| Crystal | System | Method | Remark | r(H-Hf) at the TS, bond formed [Å] | r(Si-F) at the TS, bond formed [Å] | Silicon-hydrogen distance in the transition-state geometry, for the bond that breaks [Å] | Fluorine-hafnium distance in the transition-state geometry, for the bond that breaks [Å] | Lower bound on the magnitude of the transition-state imaginary frequency [1/cm] |
|---|---|---|---|---|---|---|---|---|
| fluorinated (-111) facet of m-HfO2 carrying 18.3 F per square nanometre | ligand transfer F* + SiHCl(CH3)2 → H* + SiFCl(CH3)2, which hands H to a top Hf atom (originally bonded to 5 F and 3 O), 1.31 nm² supercell | r2SCAN+rVV10 | the starting site has a lower form; the surface is metastable, as it has a lower form | 1.87 | 1.76 | 1.89 | 2.15 | 58 |